Q: What does DFT (r2SCAN) give for Sr$_3$Pd$_{13}$Sb$_2$ (P4/mmm, tetragonal)?
A: The density ρ is 9.28 g/cc, the decomposition energy ΔE$_d$ (compound minus competing phases) is 114 meV atom⁻¹, the cohesion energy is 3.98 eV/atom and the N(E$_F$) is 0.27 per eV per atom.

Task: estimate the DFT (r2SCAN) result for NpIr$_2$Si$_2$ (I4/mmm, tetragonal).
Answer: density ρ 13.43 g/cc, decomposition energy ΔE$_d$ (compound minus competing phases) -120 meV atom⁻¹, cohesion energy 6.62 eV/atom and N(E$_F$) 0.52 per eV per atom

Task: estimate the r²SCAN+rVV10 result for SrPd$_3$S$_4$ (Pm-3n, cubic).
Answer: density ρ 5.87 g/cc, cohesion energy 4.38 eV/atom and N(E$_F$) 0.054 per eV per atom

Task: estimate the r²SCAN+rVV10 result for Ba$_2$InN (P2$_1$/m, monoclinic).
Answer: density ρ 5.81 g/cc, decomposition energy ΔE$_d$ (compound minus competing phases) 57 meV atom⁻¹, cohesion energy 3.58 eV/atom and N(E$_F$) 0.42 per eV per atom

Q: What does r²SCAN+rVV10 give for K2Pd4In3 (P-3m1)?
A: The density ρ is 5.82 g/cc, the cohesion energy is 3.44 eV/atom and the N(E$_F$) is 0.448 per eV per atom.

Task: estimate the r²SCAN+rVV10 result for cubic CsHgCl$_3$.
Answer: density ρ 4.96 g/cc, decomposition energy ΔE$_d$ (compound minus competing phases) 7 meV atom⁻¹ and cohesion energy 2.59 eV/atom

Task: estimate the r²SCAN+rVV10 result for BiIrTe (P2$_1$/c, monoclinic).
Answer: density ρ 12.05 g/cc, decomposition energy ΔE$_d$ (compound minus competing phases) 18 meV atom⁻¹, cohesion energy 4.49 eV/atom and N(E$_F$) 0.13 per eV per atom
As measured, BiIrTe (mayingite, Pa-3) has a density of 12.77 g/cm³ (from X-ray cell).

Q: What does DFT (r2SCAN) give for Y2Zr3Pt3 (Cmcm)?
A: The density ρ is 10.12 g/cc, the decomposition energy ΔE$_d$ (compound minus competing phases) is 67 meV atom⁻¹, the cohesion energy is 6.26 eV/atom and the N(E$_F$) is 1.06 per eV per atom.